formula	symmetry	theory	result
corundum-type Ta₂Mg₄O₉	-	r2SCAN meta-GGA	Vzz(Ta) 16.0 ×10²¹ V/m²; (Vxx − Vyy)/Vzz at the Ta site 0.00; Ta quadrupolar coupling constant CQ (absolute value) 1225 MHz; highest-frequency Ta NQR line 263 MHz
sodium lead iodide (Na₂PbI₄)	Cmmm	r2SCAN+rVV10	formation energy -1.15 eV atom⁻¹
PbHfAs₂O₈	C2/m	r2SCAN meta-GGA	mean Bader effective charge QB of Pb 1.56 e; mean Bader effective charge QB of Hf 2.81 e; mean Bader effective charge QB of As 2.86 e; mean Bader effective charge QB of O -1.26 e
Ba2Hf3S8	C2/m	r2SCAN+rVV10	density-of-states mass of conduction electrons 1.7 mₑ; NC (300 K) 5.4e+19 cm^-3; energy distance from the lowest conduction band to the next 0.05 eV; hole effective mass mh* 1.8 mₑ; hole DOS effective mass 3.5 mₑ; NV (300 K) 1.7e+20 cm^-3
Sc-Zr-In compound ScZrIn₂	P4/mmm	r2SCAN meta-GGA	logarithmic derivative of the magnetic moment with respect to volume 0.78; bulk modulus B 84.0 GPa
sodium gold antimonide (Na₂AuSb)	Cmcm	r2SCAN+rVV10	energy separation between the two highest valence bands 0.13 eV
silver iron bromide (Ag₃Fe₂Br₈)	C2/m	r2SCAN+U+rVV10	average volume per atom 27.1 A^3/atom
Ti-V-Ru compound Ti₃VRu₄	Pmmm	r2SCAN meta-GGA	DOS at the Fermi level 0.35 per eV per atom
yttrium gold nitride (Y₃AuN)	Cmcm	r2SCAN meta-GGA	total DOS at the Fermi energy calculated with SOC 0.52 per eV per atom
HgMoCl6	P-1	r2SCAN+U+rVV10	electron effective mass 36.00 mₑ
Y8P3NS3	R-3m	r2SCAN meta-GGA	plasma frequency 2.99 eV; root-mean-square Fermi velocity 3.74 ×10⁵ m/s; bulk resistivity × electron mean free path 23.9 ×10⁻¹⁶ Ω m²; lowest plasma frequency ωp 2.89 eV; ωp,max 3.17 eV; best-axis ρλ 22.8 ×10⁻¹⁶ Ω m²
CrGdON	Pca2₁	r2SCAN meta-GGA	energy above hull (E_hull) 364 meV atom⁻¹; energy of cohesion 5.56 eV atom⁻¹; ρ 7.40 g/cm3